Computed values

Formula	Symmetry	System	experimental value	Theory	Remark	Result
AlGa5As6	P3m1, #156	-1.2% (0001) biaxial strain	-	GFN1-xTB (tight binding)	-	volume per atom 23.3 Å3/atom
NiCoGeSi	P2_1/m, #11	-	-	PET-OMat-S (machine-learned potential)	without LO-TO splitting	ω_max(Γ) 397 1/cm
h-MgO	P6_3/mmc, #194	pressurized to 16 GPa	MgO (rocksalt, Fm-3m) at ambient pressure: band gap = 7.5 eV (approximate value)	GW (G0W0@PBE)	-	computed bandgap energy 6.44 eV
NbTiO4	I-4m2, #119	-	-	SevenNet-l3i5 (machine-learned potential)	-	volume per atom 12.7 Å3/atom
CuAg	P4/mmm, #123	-1.5% uniaxial strain parallel to [001]	-	MS2	-	volume per atom 14.0 Å3/atom
HfZr4AlN6	Pm	-	-	DFT (PBEsol)	-	enthalpy of formation -1.79 eV atom⁻¹
MnCdSeTe	R-3m, #166	-	-	PET-OMat-S (machine-learned potential)	doubtful: it relaxed to a cell whose proportions differ from the given one's by over 8%	volume per atom 24.1 Å3/atom
ordered Hf0.25Ti0.75O2	C222, #21	-1.5% (100) biaxial strain	-	CHGNet 0.3.0 (machine-learned potential)	-	volume per atom 12.2 Å3/atom
Cu2NiIr	Cm, #8	-	-	DFT (PBE)	-	density of states within about 0.2 eV of the Fermi energy 1.075 states/eV per atom; mean Fermi velocity ⟨vF⟩ 2.379 10⁵ m/s
Pb2TiSnO6	I4mm	-1% biaxial strain in the (001) plane	-	DFT (PBEsol)	-	E_strained − E_unstrained 2.030 meV/atom; mean in-plane stress (negative in compression) -2.393 GPa
CuSbBr4	P2/m, #10	-	-	hybrid DFT (HSE06)	-	computed smallest direct gap 1.351 eV
ordered AlSb0.5As0.5	P-4m2, #115	-	-	r2SCAN+D3(BJ)-ATM	doubtful: it includes the strain energy of another functional's geometry	enthalpy of formation -0.38 eV atom⁻¹